Simulation summary

transfer of the cyclo-C(CH2CH3)CCHCHCH ligand from the Ru adatom of Ru(cyclo-C(CH2CH3)CCHCHCH)* to the Ru(10-15) surface | harmonic transition-state theory on rev-vdW-DF2 (remark: this method missed its lab check on barriers; no saddle, and the path may rise further) | lg(k_fwd/s⁻¹) at 200 °C: 5.2 | lg(k_fwd/s⁻¹) at 300 °C: 6.6 | lg(k_fwd/s⁻¹) at 400 °C: 7.6 | log10 of the reverse rate constant in s⁻¹ at 300 °C, per site at unit coverages: 6.4